At the r²SCAN level, Y2Rh3PdIn2 [P3m1, no. 156] shows a PDOS(E_F) of yttrium 4d orbitals per eV per atom of Y of 0.57, a PDOS(E_F) of rhodium 4d orbitals per eV per atom of Rh of 0.48, a PDOS(E_F) of palladium 4d orbitals per eV per atom of Pd of 0.14, a PDOS(E_F) of indium 5s orbitals per eV per atom of In of 0.053 and a PDOS(E_F) of indium 5p orbitals per eV per atom of In of 0.43.